Computed values

carbon (Fd$\bar{3}$m), substitutional chlorine dopant ($\mathrm{Cl_{C}}$), +2 charge state with 1 unpaired e⁻ / HSE06 (partly with r2SCAN force constants) + T-matrix (remark: not checked against measurements; leaves out scattering by the defect's spin or reorientation; from a small supercell, whose images affect the defect strongly; the force constants are rough) / resonant phonon-scattering frequency: 7.6 THz
amorphous silicon oxycarbide with 9% C and no H (modelled as Si42C10O64), one N2 molecule / transition-state theory on r2SCAN on r2SCAN+rVV10 geometries (remark: not checked against measurements; the glass is a bond-switching model; for the intact gas, which may also react with the glass; uncertain by an order of magnitude or more; a real film may be far more permeable; in some cells the top is approximate, as no saddle converged) / log10 of the permeability in mol/(m s Pa) (dilute gas, 25 °C, median over 5 cells): -30.4 / log10 of the permeability in mol/(m s Pa) (dilute gas, 200 °C, median over 5 cells): -24.7 / log10 of the permeability in mol/(m s Pa) (dilute gas, 400 °C, median over 5 cells): -21.8 / log10 of the permeability in mol/(m s Pa) (dilute gas, 900 °C, median over 5 cells): -18.6
AlEt3 adsorbed on bare Cu(111), molecular adsorption, coverage 1.14 nm⁻² / r2SCAN+rVV10 (remark: this method missed its lab check; counts from the monomer, though the vapour can be largely dimers) / adsorption energy (negative if bound): -1.45 eV
MgO (Fm-3m), vacancy of Mg next to interstitial H, charge +1, spin 1, about Cs symmetry, nucleus: O with 5 Mg at 2.12 to 2.24 Å, with the most spin / DD-PBE0 on HSE06 geometries (remark: HSE06, which gave the structure, may spread the hole too far) / isotropic ¹⁷O hyperfine coupling a: -25.5 MHz / axial ¹⁷O hyperfine coupling b (A∥ = a + 2b): -61.0 MHz / quadrupole coupling eQVzz/h of ¹⁷O: -15.6 MHz / net spin on the atom (in its Voronoi cell): 0.831 electrons
tungsten disilicide (I4/mmm), vacancy-assisted lithium migration, replacing silicon, with a silicon-site vacancy as its partner / DFT-r2SCAN / Bader charge of Li (at the transition state): 0.82 e / magnetic moment of Li (at the transition state): 0.0 μB / relaxation volume (at the transition state): 0.7 Å³ / shortest Li-Si distance (at the transition state): 2.42 Å / shortest Li-W distance (at the transition state): 2.64 Å
SiCl$_3$OH* ⟶ SiCl$_2$OH* + Cl* dissociation on the mixed Ru/Si-terminated (110) facet of RuSi (CsCl type) / harmonic transition-state theory on rev-vdW-DF2 (remark: this method missed its lab check on barriers) / log10 of the forward rate constant in s⁻¹ (200 °C): 3.9 / log10 of the forward rate constant in s⁻¹ (300 °C): 5.3 / log10 of the forward rate constant in s⁻¹ (400 °C): 6.3 / log10 of the backward rate constant in s⁻¹ (300 °C, per site at unit coverages): -2.4 / log10 of the reaction probability per collision from the gas (300 °C): -7.3
a-In–Ga–Zn–O with cation ratio In:Ga:Zn = 3:1:2, O atom (bonded to 4 In; 2.93 Å from the defect) at an O vacancy holding one H (charge +1; as H on metal; the missing O was bonded to 3 In and 1 Zn; nearest metals Zn at 2.0 Å, In at 2.2 Å, In at 2.5 Å, In at 2.5 Å and In at 3.6 Å) / DFT-r2SCAN (remark: not checked against measurements; a learned potential made the glass; without the cell's charged background, about 0.2 eV higher per unit of positive charge; with the core hole its sign may differ) / initial-state O 1s binding-energy shift (relative to its element's mean in the defect-free film): 0.34 eV / initial-state O 1s binding-energy shift (relative to the same atom without the defect): 0.22 eV
missing O atom with 2 H atoms added, near the boundary of amorphous Al$_2$O$_3$ on amorphous SiO$_2$, z = 1.2 Å into amorphous Al$_2$O$_3$, with z = 0 at interface 1 / DFT-HSE06 (remark: one site in one model; a nearby site is lower; a lower state of another sort isn't counted; this method missed its lab check) / transition level above valence band of amorphous Al2O3 (+2/0): 3.24 eV
a-In–Ga–Zn–O with cation ratio In:Ga:Zn = 1:4:1, O atom (neighbours Ga at 1.83 Å (which has 4 O), Ga at 1.89 Å (5 O), Zn at 2.16 Å (4 O); 2.3 Å from the defect) at an O vacancy holding two H (charge 0; as two H on metals; the missing O was bonded to 3 Ga; nearest metals Ga at 1.8 Å, Ga at 2.0 Å, Ga at 2.4 Å, Ga at 2.8 Å and Zn at 3.2 Å) / DFT-r2SCAN (remark: not checked against measurements; a learned potential made the glass; with the core hole its sign may differ) / initial-state O 1s binding-energy shift (relative to its element's mean in the defect-free film): -0.25 eV / initial-state O 1s binding-energy shift (relative to the same atom without the defect): -0.36 eV
amorphous InGaZnO4 of low density (4.75 g/cm³), O atom (bonded to 3 In at 2.02 to 2.12 Å), defect-free, quenched sample 4 / LAK on r2SCAN geometries (remark: such values missed their lab check; a learned potential made the glass) / quadrupole coupling C_Q of ¹⁷O: 5.39 MHz
GaMe2(OiPr) adsorbed on α-cristobalite SiO2(101) with 4.9 single silanols per nm², molecular adsorption, coverage 0.61 nm⁻² / ωB97M-V//r2SCAN+rVV10 (remark: the same calculation in r2SCAN+rVV10 missed its lab check; counts from the monomer, though the vapour can be largely dimers) / adsorption energy (negative if bound): -1.41 eV
amorphous In-Zn-O with In:Zn = 1:1, O atom (bonded to 3 In and 1 Zn; 2.73 Å from the defect) at an O vacancy (charge +2; the missing O was bonded to 3 In and 1 Zn; nearest metals Zn at 2.1 Å, In at 2.4 Å, In at 2.6 Å, In at 2.7 Å and Zn at 2.8 Å) / DFT-r2SCAN (remark: such values missed their lab check; a learned potential made the glass) / quadrupole coupling C_Q of ¹⁷O: 2.89 MHz / field-gradient asymmetry η: 0.67
c-boron arsenide, aluminum-on-boron substitution ($\mathrm{Al_{B}}$), charge state q = 0 / HSE06 (partly with r2SCAN force constants) + T-matrix and Boltzmann transport (remark: the same calculation in r2SCAN missed its lab check) / lattice thermal conductivity at 300 K (1e17 defects/cm³): 1590 W/(m K) / lattice thermal conductivity at 300 K (1e18 defects/cm³): 1350 W/(m K) / lattice thermal conductivity at 300 K (1e19 defects/cm³): 658 W/(m K) / lattice thermal conductivity at 300 K (1e20 defects/cm³): 201 W/(m K) / lattice thermal conductivity at 300 K (1e21 defects/cm³): 73.6 W/(m K)
SiO$_2$/Si(110) interface, O atom (bonded to 2 Si at 1.62 Å with an angle of 121°; 5.1 Å into the amorphous SiO2 from the interface) in a stack / PBEsol ΔSCF on HSE06 geometries (remark: atoms' shifts narrowly missed their lab check; one small model of the interface) / core-level O 1s binding-energy shift (relative to the mean line inside the amorphous SiO2): -0.08 eV / initial-state part of the O 1s shift (relative to the mean line inside the amorphous SiO2): -0.08 eV / final-state (screening) part of the O 1s shift (relative to the mean line inside the amorphous SiO2): 0.00 eV
gas-phase reaction cyclo[CH2CH2CH2CH2CH2] → cyclo[CH2CH2CH2CH2CH] + H / PBE0-D3(BJ) / reaction enthalpy at 298 K: 382.6 kJ/mol / reaction entropy at 298 K and 1 bar: 134 J/(mol K)
RhF₆* + SiI₃* → RhF₅* + SiFI₃* on Si-terminated RhSi(011) (MnP-type, b < a < c) / harmonic transition-state theory on RPBE//rev-vdW-DF2 (remark: only an estimate, as no saddle converged; a reactant or product has no intact minimum; further bonds break past the saddle) / log10 of the backward rate constant in s⁻¹ (300 °C, per site at unit coverages): -3.7
gaseous GaMe2(OPh)⁻, doublet, anion of: dimethyl(phenoxo)gallium / ωB97X-D3(BJ) / Hirshfeld charge on the Ga atom: 0.17 e / Hirshfeld charge on each methyl ligand: -0.31 e / Hirshfeld charge on the phenoxo ligand: -0.56 e / Hirshfeld spin population on the Ga atom: 0.70 / Hirshfeld spin population on each methyl ligand: 0.1 / Hirshfeld spin population on the phenoxo ligand: 0.09
reaction Al(N(CH3)2)(Me-amd)* → Al(N(CH3)2)* + Me-amd* on Al-terminated RuAl(100), Me-amd: N,N'-dimethylacetamidinate / RPBE//rev-vdW-DF2 (remark: this method puts whole depositions too far uphill) / reaction energy (each species adsorbed separately): -0.60 eV
CHNH* → CH* + NH* on Ru(10$\bar{1}$1) / harmonic transition-state theory on RPBE//rev-vdW-DF2 / log10 of the forward rate constant in s⁻¹ (200 °C): 2.4 / log10 of the forward rate constant in s⁻¹ (300 °C): 4.3 / log10 of the forward rate constant in s⁻¹ (400 °C): 5.6 / log10 of the backward rate constant in s⁻¹ (300 °C, per site at unit coverages): -5.7
a regular Ga-O bond near the interface of amorphous Al2O3 on amorphous InGaZnO4, 2.3 Å into the amorphous InGaZnO4 from interface 1, total charge 0, reaction: among the atoms of Ga-O + H2, a step that breaks Ga-O, In-O, In-O, In-O, Zn-O, Zn-O, Zn-O, O-Al and H-H and forms In-O, In-O, Zn-O, Zn-H, Zn-O, O-H and O-Al / r2SCAN + harmonic transition-state theory (remark: one path at one site in one model; a more direct path may be much lower; may include a change elsewhere in the stack; only H's modes are counted; no tunnelling; not checked against measurements) / kinetic isotope effect on the forward rate, hydrogen over deuterium (at 125 °C): 2.8 / kinetic isotope effect on the forward rate, hydrogen over deuterium (at 400 °C): 2.3 / kinetic isotope effect on the reverse rate, hydrogen over deuterium (at 125 °C): 3.1 / kinetic isotope effect on the reverse rate, hydrogen over deuterium (at 400 °C): 2.1
gas-phase reaction NbF4(NEtMe) → NbF4 + NEtMe / r2SCAN-D4//PBE0-D3(BJ) (remark: not checked against measurements) / bond dissociation enthalpy at 298 K: 298.0 kJ/mol
fluorosilicate glass (SiOF) with 7% F (modelled as Si36F8O68), reaction Si-F + HBr → Si-Br + HF of one molecule with one Si-F bond, at one 1.58 Å bond picked as typical, with the attacked Si bonded to F at 1.58, O at 1.60, O at 1.62 and O at 1.62 Å, and the leaving F to 1 Si / PBE0-D3(BJ) on r2SCAN+rVV10 geometries (remark: not checked against measurements; the glass is a bond-switching model) / energy of the molecule beside the bond before it reacts (relative to the free gas and the empty glass): -0.41 eV
gas-phase reaction Ta(OH)2 → Ta(OH) + OH / ωB97M-V//PBE0-D3(BJ) (remark: not checked against measurements; spin-contaminated; a ground state's spin is unsure; spin-orbit coupling is treated only roughly) / bond dissociation enthalpy at 298 K: 557.9 kJ/mol / Gibbs energy of reaction at 298 K and 1 bar: 515 kJ/mol / Gibbs energy of reaction at 500 K and 1 bar: 486 kJ/mol / Gibbs energy of reaction at 700 K and 1 bar: 458 kJ/mol
3-layer MoSe$_2$ with AbA BcB CbC stacking, sites labeled bottom to top, uppercase for anions and lowercase for cations / r2SCAN+rVV10 / spacing between the facing atomic planes of layers 1 and 2 (from the bottom): 3.250 Å / spacing between the facing atomic planes of layers 2 and 3 (from the bottom): 3.250 Å